Simulation summary

tetragonal Mg1 Zn2 Zr1 (#123) by r2SCAN meta-GGA => E_form -0.24 eV/atom
orthorhombic B2 Mg1 Ru1 (#62) by r2SCAN meta-GGA => E_form -0.23 eV/atom
cubic Co1 Cu1 Ga1 Mn1 (#216) by r2SCAN meta-GGA => E_form -0.17 eV/atom
monoclinic Pu1 Te6 Th2 Tl3 (#12) by r2SCAN+rVV10 => E_form -1.01 eV/atom
hexagonal Mn12 P7 (#174) by r2SCAN meta-GGA => E_form -0.54 eV/atom
tetragonal Al1 Au5 Mn1 (#123) by r2SCAN meta-GGA => E_form -0.25 eV/atom
tetragonal Nb14 Ru1 V1 (#123) by r2SCAN meta-GGA => E_form -0.06 eV/atom
tetragonal Cr1 Cu1 Pd4 (#123) by r2SCAN meta-GGA => E_form -0.14 eV/atom